{"formula": "Pd5Fe2", "sg": "P-1, triclinic", "case": "Fe-site Mn, 1 in 8", "xc": "HISS", "average DOS within approximately ±0.4 eV of the Fermi level [states/eV per atom]": 0.247, "spin polarization near the Fermi level [%]": -24.76, "net magnetic moment of the simulation cell (spin only) [μ_B]": 32.88, "largest local spin magnetic moment μ_spin [μ_B]": 4.487}
{"formula": "SnIn3Cu8", "sg": "Cm, monoclinic", "case": "neutral Cu vacancy (site 1 of 4), 36-atom cell", "xc": "DFT-PBEsol", "average DOS within approximately ±0.4 eV of the Fermi level [states/eV per atom]": 0.257}
{"formula": "SrIn5", "sg": "P6/mmm", "case": "neutral Sr vacancy, 36-atom cell", "xc": "r2SCAN+rVV10", "remark": "doubtful", "average DOS within approximately ±0.4 eV of the Fermi level [states/eV per atom]": 0.456}
{"formula": "ScSi (scandium monosilicide)", "sg": "Pnma, orthorhombic", "case": "Si-site Al, 1 in 16", "xc": "DFT-r2SCAN", "average DOS within approximately ±0.4 eV of the Fermi level [states/eV per atom]": 0.491}
{"formula": "PtTi6Ge2", "sg": "P-62m, hexagonal", "case": "neutral antisite Pt on the Ti sublattice (6-fold site), 27-atom cell", "xc": "r2SCAN+SOC", "average DOS within approximately ±0.4 eV of the Fermi level [states/eV per atom]": 0.875}
{"formula": "SnPd5Ge", "sg": "P4/mmm, tetragonal", "case": "Sn-site Mg, 1 in 4", "xc": "DFT-r2SCAN", "average DOS within approximately ±0.4 eV of the Fermi level [states/eV per atom]": 0.228}
{"formula": "Cu2Co3", "sg": "Cm, monoclinic", "xc": "r2SCAN+rVV10", "average DOS within approximately ±0.4 eV of the Fermi level [states/eV per atom]": 0.749, "spin polarization near the Fermi level [%]": -63.51, "largest local spin magnetic moment μ_spin [μ_B]": 1.960}
{"formula": "Mn2TiS6", "sg": "P-3m1, trigonal", "xc": "rVV10", "average DOS within approximately ±0.4 eV of the Fermi level [states/eV per atom]": 0.353, "spin polarization near the Fermi level [%]": -29.47, "largest local spin magnetic moment μ_spin [μ_B]": 2.847}
{"formula": "NbMo5PtAg", "sg": "Pmm2", "case": "Au substituting for Ag, 1 in 4", "xc": "vdW-DF", "average DOS within approximately ±0.4 eV of the Fermi level [states/eV per atom]": 1.005}
{"formula": "BiGa4Au3Sr2", "sg": "C222, orthorhombic", "case": "Au-site Zn (5-fold site), 1 in 9", "xc": "DFT-PBEsol", "average DOS within approximately ±0.4 eV of the Fermi level [states/eV per atom]": 0.358}
{"formula": "BaAg2IrF8", "sg": "P2/m", "case": "neutral F vacancy (2-fold site), 36-atom cell", "xc": "r2SCAN+D3(BJ)-ATM", "remark": "doubtful: the average over energy may be far from the value at the Fermi level itself, and can even change the other way", "average DOS within approximately ±0.4 eV of the Fermi level [states/eV per atom]": 0.265}
{"formula": "Si5C", "sg": "P-4m2, tetragonal", "case": "C-site Ge, 1 in 8", "xc": "r2SCAN+SOC", "average DOS within approximately ±0.4 eV of the Fermi level [states/eV per atom]": 0.034}